Q: What does r2SCAN ΔSCF on r2SCAN+rVV10 geometries give for a C atom (in CHO2; bonded to H and 2 O) of reacted HCOOH (split into CHO2 (on Al) and H (on O)) on am-Al2O3 with a surface OH concentration of 7.2 per nm² (coverage 0.90 per nm²) (remark: not checked against measurements; one small patch, and a learned potential made the glass; the surface is metastable, as it has a lower form; other products may be lower)?
A: The initial-state part of the C 1s shift (relative to C bonded to H and 2 O in gaseous HCOOH) is 0.00 eV.

Q: What does r2SCAN ΔSCF on r2SCAN+rVV10 geometries give for a C atom (bonded to 3 H and N; one of 2 alike) of intact adsorbed 1,3-dimethylimidazol-2-ylidene on clean (100)-oriented TiN surface (coverage 0.86 per nm²) (remark: not checked against measurements)?
A: The initial-state part of the C 1s shift (relative to C bonded to 3 H and N in gaseous IMe, after adding the adsorbate-free surface's work function) is 1.06 eV.

Task: estimate the r2SCAN ΔSCF on r2SCAN+rVV10 geometries result for a C atom (in C11H24N3Zr, which has no bond to the surface; bonded to 3 H and N; C-N 1.45 Å; one of 5 alike) of reacted ZrCp(NMe2)3 (turned into C11H24N3Zr (with H from the slab, with no bond to the surface)) on Ru(0001) with 1 ML of H in fcc sites (coverage 0.99 per nm²) (remark: not checked against measurements; other products may be lower).
Answer: initial-state part of the C 1s shift (relative to C bonded to 3 H and N in gaseous ZrCp(NMe2)3, after adding the adsorbate-free surface's work function) 2.39 eV

Task: estimate the r2SCAN ΔSCF on r2SCAN+rVV10 geometries result for a C atom (bonded to O and Co; one of 2 alike) of intact adsorbed CoCp(CO)2 on bare Si(100) in the p(2×2) buckled-dimer reconstruction (coverage 0.85 per nm²) (remark: not checked against measurements; partly dissociated, with a bond stretched by over 18%).
Answer: initial-state part of the C 1s shift (relative to C bonded to O and Co in gaseous CoCp(CO)2) 1.26 eV

Task: estimate the r2SCAN ΔSCF on r2SCAN+rVV10 geometries result for a C atom (bonded to 3 H and O; C-O 1.40 Å; one of 2 alike) of intact adsorbed Hf(OMe)4 on half-monolayer (2×1) phase of O in triply coordinated sites on Mo(110) (coverage 0.89 per nm²) (remark: not checked against measurements).
Answer: initial-state part of the C 1s shift (relative to C bonded to 3 H and O in gaseous Hf(OMe)4, after adding the adsorbate-free surface's work function) 0.88 eV